First-principles data

crystal & space group & system & method & result & lab value \\
\hline
SrCaAu2Si2 & P-6m2 & - & r2SCAN meta-GGA & theoretical density 7.38 g/cm3; cohesive energy Ec 4.04 eV atom⁻¹; Fermi-level density of states 0.29 per eV per atom & - \\
tetragonal FeCrB₂ & I4₁md & - & r2SCAN meta-GGA & theoretical density 6.54 g/cm3; formation energy with respect to competing phases 13 meV/atom; cohesive energy Ec 5.47 eV atom⁻¹; Fermi-level density of states 0.43 per eV per atom & - \\
tetragonal Mn₂Na₃GeP & P4mm & - & DFT (PBE) & theoretical density 3.44 g/cm3; formation energy with respect to competing phases 173 meV/atom; cohesive energy Ec 2.70 eV atom⁻¹; Fermi-level density of states 0.10 per eV per atom & - \\
triclinic HgBi₂Na₄O₈ & P1̄ & - & r2SCAN meta-GGA & theoretical density 6.42 g/cm3; formation energy with respect to competing phases 28 meV/atom; cohesive energy Ec 3.40 eV atom⁻¹ & - \\
monoclinic MoSrSiO₅ & C2/c & - & r²SCAN+U & theoretical density 4.72 g/cm3; formation energy with respect to competing phases 2 meV/atom & - \\
orthorhombic V₂OBr₂ & Fddd & - & r²SCAN+U & theoretical density 4.90 g/cm3 & - \\
trigonal palladium thiophosphate & P3̄m1 & - & DFT (PBE) & theoretical density 3.05 g/cm3; formation energy with respect to competing phases -57 meV/atom; cohesive energy Ec 3.62 eV atom⁻¹ & - \\
SrMg(CO3)2 & R-3c & - & r2SCAN meta-GGA & theoretical density 3.36 g/cm3; formation energy with respect to competing phases 11 meV/atom; cohesive energy Ec 5.90 eV atom⁻¹ & - \\
hexagonal AlAuSc & P6̄m2 & ISPIN = 1 & r2SCAN meta-GGA & theoretical density 8.00 g/cm3; cohesive energy Ec 4.46 eV atom⁻¹; Fermi-level density of states 0.351 per eV per atom & - \\
Ba2TiVS6 & P-3m1 & - & r2SCAN meta-GGA & theoretical density 4.16 g/cm3; formation energy with respect to competing phases 28 meV/atom; cohesive energy Ec 4.90 eV atom⁻¹ & - \\
trigonal CdSi₅P₅Cl₂ & P3m1 & - & r²SCAN+rVV10 & theoretical density 2.87 g/cm3; formation energy with respect to competing phases 22 meV/atom; cohesive energy Ec 3.96 eV atom⁻¹ & - \\
hexagonal Ni₅Hf & P6/mmm & - & DFT (PBE) & theoretical density 10.23 g/cm3; formation energy with respect to competing phases 59 meV/atom; cohesive energy Ec 5.32 eV atom⁻¹; Fermi-level density of states 1.07 per eV per atom & - \\
Li2SrCa2 & I4/mmm & - & r2SCAN meta-GGA & theoretical density 1.61 g/cm3; formation energy with respect to competing phases 101 meV/atom; cohesive energy Ec 1.74 eV atom⁻¹; Fermi-level density of states 0.60 per eV per atom & - \\
orthorhombic NiTaP₂ & Pnma & - & DFT (PBE) & theoretical density 9.05 g/cm3; formation energy with respect to competing phases -3 meV/atom; cohesive energy Ec 5.68 eV atom⁻¹; Fermi-level density of states 0.29 per eV per atom & - \\
monoclinic Sc₄N₂S₃ & C2/m & - & r²SCAN+rVV10 & theoretical density 3.25 g/cm3; formation energy with respect to competing phases 51 meV/atom; cohesive energy Ec 6.14 eV atom⁻¹ & - \\
cubic RbClO₄He & F4̄3m & - & r2SCAN meta-GGA & theoretical density 2.83 g/cm3; formation energy with respect to competing phases 44 meV/atom; cohesive energy Ec 2.52 eV atom⁻¹ & - \\
MnCr2SbTe2 & P-3m1 & - & r2SCAN meta-GGA & theoretical density 6.37 g/cm3; formation energy with respect to competing phases 111 meV/atom; cohesive energy Ec 3.15 eV atom⁻¹; Fermi-level density of states 0.44 per eV per atom & - \\
triclinic potassium pyrosulfate & P1 & - & r2SCAN meta-GGA & theoretical density 2.37 g/cm3; cohesive energy Ec 4.26 eV atom⁻¹ & K2S2O7 (C2/c): density 2.512 g/cm³ (298 K) \\
ZrBeSi2 & P4/nmm & - & DFT (PBE) & theoretical density 4.42 g/cm3; formation energy with respect to competing phases 72 meV/atom; cohesive energy Ec 5.25 eV atom⁻¹; Fermi-level density of states 0.14 per eV per atom & - \\
hexagonal Mn₂Nb & P6₃/mmc & - & r2SCAN meta-GGA & theoretical density 7.65 g/cm3; formation energy with respect to competing phases -48 meV/atom; cohesive energy Ec 4.35 eV atom⁻¹; Fermi-level density of states 0.78 per eV per atom & - \\
Ra2PbMoO6 & R-3 & - & r2SCAN meta-GGA & theoretical density 8.49 g/cm3; cohesive energy Ec 5.22 eV atom⁻¹ & - \\
cubic cesium platinum iodide & Fm3̄m & - & r2SCAN meta-GGA & theoretical density 5.25 g/cm3; cohesive energy Ec 2.59 eV atom⁻¹ & - \\
BaCrHO2 & P4/mmm & - & r2SCAN meta-GGA & theoretical density 6.08 g/cm3; cohesive energy Ec 4.75 eV atom⁻¹ & - \\
Ca5NiCd4 & P-1 & - & r2SCAN meta-GGA & theoretical density 4.22 g/cm3; formation energy with respect to competing phases 68 meV/atom; cohesive energy Ec 2.19 eV atom⁻¹; Fermi-level density of states 0.75 per eV per atom & - \\
(SBr2Cl)(SO3Cl) & P-1 & - & r²SCAN+D4 & theoretical density 2.79 g/cm3; formation energy with respect to competing phases 47 meV/atom & - \\
triclinic PtPdI₄ & P1̄ & - & r²SCAN+rVV10 & theoretical density 6.79 g/cm3; formation energy with respect to competing phases 53 meV/atom; cohesive energy Ec 2.90 eV atom⁻¹ & - \\
trigonal CrAgCs₂I₆ & P3̄m1 & - & r²SCAN+rVV10 & theoretical density 5.07 g/cm3; formation energy with respect to competing phases 13 meV/atom; cohesive energy Ec 2.76 eV atom⁻¹ & - \\
C15 ScIr2 & Fd-3m & - & DFT (PBE) & theoretical density 14.06 g/cm3; formation energy with respect to competing phases -5 meV/atom; cohesive energy Ec 7.01 eV atom⁻¹; Fermi-level density of states 0.66 per eV per atom & - \\
cubic Ga₃Ni₂Li₃ & Pn3̄m & - & DFT (PBE) & theoretical density 5.61 g/cm3; cohesive energy Ec 3.14 eV atom⁻¹; Fermi-level density of states 0.36 per eV per atom & - \\
MnV3O6 & P1 & - & r²SCAN+U & theoretical density 4.88 g/cm3; formation energy with respect to competing phases 33 meV/atom & - \\
tetragonal Cs₂HBr & P4/mmm & - & r²SCAN+rVV10 & theoretical density 4.31 g/cm3; formation energy with respect to competing phases 28 meV/atom; cohesive energy Ec 2.50 eV atom⁻¹ & - \\
tetragonal magnesium tetraphosphide & P4₁2₁2 & - & LAK & theoretical density 2.46 g/cm3; formation energy with respect to competing phases -88 meV/atom & MgP4 (CdP4 type, P21/c): density 2.56 g/cm³ (powder, directly measured density) \\